r2SCAN+rVV10 predicts that V2Ba3Se8 in R-3m, No. 166 has a number of electrons in occupied 5p states per Ba atom of 6.0, a centre of gravity of the occupied Ba 5p states with respect to the top of the valence band of -13.05 eV, a number of electrons in occupied 3d states per V atom of 3.8, a centre of gravity of the occupied V 3d states with respect to the top of the valence band of -2.50 eV, a number of electrons in occupied 4p states per Se atom of 4.8 and a centre of gravity of the occupied Se 4p states with respect to the top of the valence band of -2.23 eV.